HSEsol predicts that FeRuPt4 in Cmmm, #65 (remark: doubtful) has an energy of mixing ΔE_mix (reference states: RuPt2 and FePt2, both in space group I4/mmm) of -32.63 meV atom⁻¹.